With MACE-MPA-0 (machine-learned potential), we obtain for orthorhombic Co₃Ir (space group Cmmm, orthorhombic) a formation energy of 0.0 eV per atom.
Calculations on GePb4C (space group P3m1) with GGA-PBEsol yield a formation energy of 0.6 eV per atom.